Computed values

Task: estimate the RPA@r²SCAN result for Ti2Te (space group P63/mmc).
Answer: formation enthalpy -0.36 eV per atom